Computed values

Within PET-OMat-S (machine-learned potential), the ordered Sn0.25Si0.75 (11-20) surface (P3m1, #156) (4.0 Å slab, dangling bonds saturated with H) is found to have a surface energy relative to the bulk and H2 molecules of 0.078 J/m².
Within rSCAN, the Ge (110) surface (10.0 Å slab, dangling bonds saturated with H) (remark: doubtful: it includes the strain energy of another functional's geometry) is found to have a surface energy relative to the bulk and H2 molecules of 0.339 J/m².
Within PBE+D3(BJ), the (10-10) surface plane of lonsdaleite (C) (10.8 Å slab, dangling bonds saturated with H) is found to have a surface energy relative to the bulk and H2 molecules of -0.465 J/m².
Within DFT (LDA), the Si (001) surface (10.9 Å slab, dangling bonds saturated with H) (remark: doubtful: it includes the strain energy of another functional's geometry) is found to have a surface energy relative to the bulk and H2 molecules of 0.335 J/m².
the SnSi2Ge3 (11-20) surface (P3m1, #156) (8.1 Å slab, dangling bonds saturated with H) was studied in PET-OMAD-S (machine-learned potential), where its surface energy relative to the bulk and H2 molecules equals 0.237 J/m².
Within PET-OMat-S (machine-learned potential), the (10-10) surface of wurtzite SiGe (P63mc) (13.6 Å film, hydrogen-capped) is found to have a surface energy relative to the bulk and H2 molecules of 0.145 J/m².
Within DFT (r2SCAN), the (11-20) surface of SnGe (R-3m) (8.8 Å film, hydrogen-capped) (remark: doubtful: it includes the strain energy of another functional's geometry) is found to have a surface energy relative to the bulk and H2 molecules of 0.254 J/m².
The (110) surface of 3C-SiC (F-43m) (6.2 Å film, hydrogen-capped) was studied in DFT (PBEsol), where its surface energy relative to the bulk and H2 molecules equals -0.032 J/m².
Within DFT (PBEsol), the (11-20) surface of SnGeSi (P3m1) (4.2 Å film, hydrogen-capped) is found to have a surface energy relative to the bulk and H2 molecules of 0.263 J/m².
Within PET-MAD-S 1.6 (machine-learned potential), the (100) surface of SnSi5 (I-4m2) (4.0 Å film, hydrogen-capped) is found to have a surface energy relative to the bulk and H2 molecules of 0.255 J/m².
Within optB88-vdW, the ordered Sn0.25Si0.25Ge0.5 (11-20) surface (P3m1, #156) (4.1 Å slab, dangling bonds saturated with H) (remark: doubtful: it includes the strain energy of another functional's geometry) is found to have a surface energy relative to the bulk and H2 molecules of 0.292 J/m².
Within MACE-MPA-0 (machine-learned potential), the (11-20) surface of Si3Ge2Sn (P3m1) (6.1 Å film, hydrogen-capped) is found to have a surface energy relative to the bulk and H2 molecules of 0.143 J/m².
Within DFT (PBE), the GeSi5 (100) surface (Imm2, #44) (7.8 Å slab, dangling bonds saturated with H) is found to have a surface energy relative to the bulk and H2 molecules of 0.137 J/m².
The (11-20) surface of GeSi2 (P3m1) (7.9 Å film, hydrogen-capped) was studied in PET-OMat-S (machine-learned potential), where its surface energy relative to the bulk and H2 molecules equals 0.127 J/m².
Within optB86b-vdW, the ordered Sn0.5Ge0.25Si0.25 (11-20) surface (R3m, #160) (6.4 Å slab, dangling bonds saturated with H) (remark: doubtful: it includes the strain energy of another functional's geometry) is found to have a surface energy relative to the bulk and H2 molecules of 0.517 J/m².
the zinc-blende SnC (110) surface (7.1 Å slab, dangling bonds saturated with H) was studied in PET-MAD-S 1.6 (machine-learned potential), where its surface energy relative to the bulk and H2 molecules equals -0.086 J/m².